Compound  Space group  System  Theory  Remark  Result  expt.
tetragonal zirconia  -  Ir_Zr, 1 in 16  r²SCAN+rVV10  -  cell spin magnetic moment 1 Bohr magnetons; largest atomic spin magnetic moment 0.569 Bohr magnetons  -
BeHg3Te2S2  Amm2  -  DFT-LDA  doubtful: the cell and its end members may not have kept one structure  alloy formation enthalpy from the Amm2 parent compounds BeHg3Te4 and BeHg3S4 51.10 meV/atom  -
tetragonal FeCo2PtN  P4/mmm  Fe_Pt^{0}, 30-atom cell  PBEsol+DMFT  -  largest long-lived d-shell local moment in the paramagnetic state 2.807 Bohr magnetons; maximum equal-time d-shell moment 2.949 Bohr magnetons  -
tetragonal MgSc3Ru2  P4/mmm  Ni_Ru, 1 in 8  AM05  -  electronic DOS in a window of about ±0.4 eV centered on the Fermi energy 0.567 states/eV per atom  -
orthorhombic HfZr2PtAu2Al3  Amm2  Cu_Au, 1 in 8  r²SCAN+rVV10  -  substitution energy 0.81 eV  -
orthorhombic PdPS (palladium phosphide sulfide)  Pbcn  -  HISS  -  calculated widest DOS gap near the Fermi level EF 2.333 eV; calculated gap between the highest occupied and lowest unoccupied levels 2.333 eV  band gap = 1.4 eV (single crystal, 300 to 450 K, thermal gap, twice the activation energy, resistivity vs temperature)
rhombohedral MnB2TiO6  R-3  V_Ti^{0}, 40-atom cell  BEEF-vdW  -  cell spin magnetic moment 16 Bohr magnetons; largest atomic spin magnetic moment 3.834 Bohr magnetons  -
monazite-type bismuth phosphate  -  Mo_P, 1 in 4  DFT (r2SCAN)  -  substitution energy 2.66 eV  -
monoclinic BaSr3Mg2Si4O14  Cm  -  hybrid DFT (HSE06)  -  average distance from Ba to its 8 nearest neighbors 2.783 Å; average distance from Sr to its 8 nearest neighbors 2.679 Å  -
Ba2Ag2AsSb  P-6m2  (11-20) surface, 9.4 Å film  HISS  doubtful: it includes the strain energy of another functional's geometry  surface energy γ 0.71 J/m^2  -
La4HF3Cl8  Imm2  -  r²SCAN+D3(BJ)  -  mean atomic volume 23.8 Å^3/atom  -
Zr3Ni4Si2  P-62m  (10-10) surface, 16.3 Å film  DFT (r2SCAN)  -  average nearest-neighbour interatomic distance 2.442 Å; film thickness measured between the outermost atomic centers 15.03 Å; minimum nearest-neighbour distance 2.384 Å  -
tetragonal TaAgPdCu  P4/nmm  -  N12  doubtful  alloy formation enthalpy from the P4/mmm parent compounds TaAg2Cu and TaPd2Cu 1.649 meV/atom  -
cubic WMo2Al  Fm-3m  Mo_Al^{0}, 32-atom cell, from the pure elements  SevenNet-l3i5 (machine-learned potential)  -  defect formation energy 0.11 eV  -
orthorhombic YCoSn  Pnma  (100) slab, 7.2 Å film  r²SCAN+rVV10  -  WF 4.45 eV  -
monoclinic Co5IrPd6  Cm  close pair  hybrid DFT (HSE06)  doubtful: the cells may be in different spin or electronic states, so their differences needn't come from the stated change  electronic DOS in a window of about ±0.4 eV centered on the Fermi energy 0.343 states/eV per atom; spin polarization ratio near the Fermi energy -30.65 %; cell spin magnetic moment 27.71 Bohr magnetons; largest atomic spin magnetic moment 2.450 Bohr magnetons  -
Y6RuGa2  P-62m  (10-10) surface, 6.7 Å film  DFT (r2SCAN)  -  average nearest-neighbour interatomic distance 2.941 Å; film thickness measured between the outermost atomic centers 5.341 Å; minimum nearest-neighbour distance 2.897 Å  -
tetragonal SnSi3  P-4m2  Sn_i^{0}, 32-atom cell, Si-rich  DFT-LDA  -  defect formation energy 3.12 eV  -
Ca6SSe3Te2  C2/m  -  SevenNet-0 (machine-learned potential)  -  mean atomic volume 28.3 Å^3/atom  -
orthorhombic GdY2Ag3In3  Amm2  -  DFT (PBEsol)  -  electronic DOS in a window of about ±0.4 eV centered on the Fermi energy 0.676 states/eV per atom; spin polarization ratio near the Fermi energy -24.70 %; largest atomic spin magnetic moment 6.814 Bohr magnetons; alloy formation enthalpy from the P-62m parent compounds GdAgIn and YAgIn 1.002 meV/atom  -
La2Pd4GaAs3  C222  Ag substituting for Pd (site 3 of 3), 1 in 12  DFT (r2SCAN)  -  electronic DOS in a window of about ±0.4 eV centered on the Fermi energy 0.436 states/eV per atom  -
orthorhombic MgPtSi  Pnma  -  hybrid DFT (HSE06)  -  electronic DOS in a window of about ±0.4 eV centered on the Fermi energy 0.245 states/eV per atom  -
monoclinic Ba2ThAg2Se5  C2/m  -  r²SCAN+SOC  -  calculated Eg^dir 1.693 eV  -
orthorhombic LaZn2In  Pmma  (001) slab, 15.3 Å film  DFT-LDA  -  electronic DOS in a window of about ±0.2 eV centered on the Fermi energy 0.515 states/eV per atom  -
Mg2Sc2Cu  I4/mmm  -  r²SCAN+rVV10  doubtful: the average over energy may be far from the value at the Fermi level itself, and can even change the other way  electronic DOS in a window of about ±0.4 eV centered on the Fermi energy 0.755 states/eV per atom  -
hexagonal NaAgF2  P63/mmc  V_Ag^{0}, 32-atom cell, from the pure elements  hybrid DFT (HSE06)  doubtful: it includes the strain energy of another functional's geometry  defect formation energy 1.30 eV  -
monoclinic Fe2Co3PdPt  Cm  -  PET-OMat-S (machine-learned potential)  -  mean atomic volume 12.6 Å^3/atom  -
orthorhombic Cd4Se3Te  Amm2  V_Cd^{0} (next to 4 Se), 32-atom cell  r²SCAN+D4  doubtful: the moment doesn't fit the electron count, so bands are partly filled on this k-mesh  cell spin magnetic moment 0.515 Bohr magnetons; largest atomic spin magnetic moment 0.087 Bohr magnetons  -
monoclinic Mg2Cd2ZnTe5  Cm  Se_Te (site 1 of 5), 1 in 15  DFT (PBEsol)  -  substitution energy -0.64 eV  -
cubic Fe3Al (triiron aluminide)  Fm-3m  Ge_Al, 1 in 8  DFT (r2SCAN)  -  electronic DOS in a window of about ±0.4 eV centered on the Fermi energy 0.768 states/eV per atom; spin polarization ratio near the Fermi energy -54.69 %; largest atomic spin magnetic moment 2.653 Bohr magnetons  -
monoclinic In3GaNAs3  Cm  (010) slab, 6.0 Å film  DFT (r2SCAN)  -  EA 4.39 eV  -
hexagonal Fe3Si (triiron silicide)  P63/mmc  (0001) slab, 4.1 Å film  v2-sregTM  -  electronic DOS in a window of about ±0.2 eV centered on the Fermi energy 0.850 states/eV per atom; spin polarization ratio near the Fermi energy -20.19 %; largest atomic spin magnetic moment 2.190 Bohr magnetons  -